According to r²SCAN+rVV10, the Nb(100)/SrO(100) interface has a closest atomic contact across the interface of 2.23 Å and an interfacial dipole shift of 3.10 eV.

At the r²SCAN+rVV10 level, the IrGe(001)/trigonal La2O3(01-11) interface shows a closest atomic contact across the interface of 1.90 Å and an interfacial dipole shift of 1.98 eV.

According to r²SCAN+rVV10, the Pt2Si(112)/Ba3P2O8(01-15) interface has a closest atomic contact across the interface of 1.77 Å and an interfacial dipole shift of 1.57 eV.

According to r²SCAN+rVV10, Fm-3m Ni(110) on F-43m GaSb(110) has a closest atomic contact across the interface of 2.40 Å and an interfacial dipole shift of -0.0627 eV.

At the r²SCAN+rVV10 level, the TiAl(110)/KLuS2(0001) interface shows a closest atomic contact across the interface of 3.57 Å and an interfacial dipole shift of 2.33 eV.

According to r²SCAN+rVV10, the VN(100)/AlSb(100) interface has a closest atomic contact across the interface of 1.89 Å and an interfacial dipole shift of -0.918 eV.

According to r²SCAN+rVV10, the WC(10-10)/SrCN2(01-12) interface has a closest atomic contact across the interface of 1.50 Å and an interfacial dipole shift of 2.65 eV.

At the r²SCAN+rVV10 level, the TiPtGe(100)/InP(100) interface, fit 2 shows a closest atomic contact across the interface of 2.47 Å and an interfacial dipole shift of -1.75 eV.

According to r²SCAN+rVV10, the Hf(10-10)/HfS3(001) interface has a closest atomic contact across the interface of 2.46 Å and an interfacial dipole shift of -0.432 eV.

According to r²SCAN+rVV10, the KAs(010)/Si(111) interface, fit 3 has a closest atomic contact across the interface of 2.39 Å.

At the r²SCAN+rVV10 level, Fm-3m TiN(100) on Fm-3m Na2S(111) shows a closest atomic contact across the interface of 2.52 Å and an interfacial dipole shift of 0.824 eV.

At the r²SCAN+rVV10 level, the NiGe(001)/Sc2Si2O7(010) interface shows a closest atomic contact across the interface of 1.93 Å and an interfacial dipole shift of 1.51 eV.

According to r²SCAN+rVV10, P6/mmm SrAg5(11-21) on F-43m BN(100) has a closest atomic contact across the interface of 2.22 Å.

At the r²SCAN+rVV10 level, Fm-3m Au(100) on P4/nmm BaHfN2(001) shows a closest atomic contact across the interface of 3.61 Å and an interfacial dipole shift of 3.06 eV.

According to r²SCAN+rVV10, the CrB(111)/BaCu2S2(100) interface, fit 2 has a closest atomic contact across the interface of 1.94 Å and an interfacial dipole shift of 0.267 eV.

At the r²SCAN+rVV10 level, the PrAlO3(01-12)/Ta3N5(110) interface shows a closest atomic contact across the interface of 1.95 Å.

At the r²SCAN+rVV10 level, the VN(100)/BiInO3(110) interface shows a closest atomic contact across the interface of 1.94 Å and an interfacial dipole shift of 0.275 eV.

According to r²SCAN+rVV10, the LiGa(110)/Sc2Te3(001) interface has a closest atomic contact across the interface of 2.68 Å and an interfacial dipole shift of -1.12 eV.

At the r²SCAN+rVV10 level, Fm-3m TaC(100) on Fd-3m Si(100) shows a closest atomic contact across the interface of 1.88 Å and an interfacial dipole shift of -1.30 eV.

At the r²SCAN+rVV10 level, the Pt(100)/TaN(11-20) [P-62m] interface shows a closest atomic contact across the interface of 2.00 Å.

According to r²SCAN+rVV10, the hexagonal NbN(10-10)/tetragonal GeO2(100) interface has a closest atomic contact across the interface of 2.05 Å and an interfacial dipole shift of -1.16 eV.

At the r²SCAN+rVV10 level, P4/mbm YB4(100) on Pbam Pb3O4(110) shows a closest atomic contact across the interface of 2.15 Å and an interfacial dipole shift of -0.0150 eV.

At the r²SCAN+rVV10 level, the TiSe2(0001)/MgO(100) interface shows a closest atomic contact across the interface of 3.04 Å and an interfacial dipole shift of 0.258 eV.

According to r²SCAN+rVV10, Pm-3n W(100) on P42/mnm Bi2MgO6(100) has a closest atomic contact across the interface of 1.87 Å and an interfacial dipole shift of -1.15 eV.

According to r²SCAN+rVV10, the SrPd2(110)/InGaP2(112) [zincblende (110)] interface has a closest atomic contact across the interface of 2.31 Å and an interfacial dipole shift of -1.01 eV.

At the r²SCAN+rVV10 level, the MoP(10-11)/BPO4(100) interface shows a closest atomic contact across the interface of 2.38 Å and an interfacial dipole shift of 0.608 eV.

At the r²SCAN+rVV10 level, the Mo3Ga(100)/GeAsSe(001) interface shows a closest atomic contact across the interface of 2.48 Å and an interfacial dipole shift of -1.10 eV.

At the r²SCAN+rVV10 level, the PrHg(110)/CdTe(110) interface shows a closest atomic contact across the interface of 2.86 Å and an interfacial dipole shift of -0.960 eV.

According to r²SCAN+rVV10, the Au(100)/SrBi2O4(100) interface has a closest atomic contact across the interface of 2.64 Å and an interfacial dipole shift of 1.44 eV.

At the r²SCAN+rVV10 level, the Zr(10-10)/BaTe2(112) interface shows a closest atomic contact across the interface of 2.83 Å and an interfacial dipole shift of 0.457 eV.

According to r²SCAN+rVV10, the Si(111)/CaF2(111) interface has a closest atomic contact across the interface of 3.36 Å.

According to r²SCAN+rVV10, Fm-3m NiSi2(110) on I-42m Cu2HgGeS4(001) has a closest atomic contact across the interface of 2.33 Å and an interfacial dipole shift of -0.0807 eV.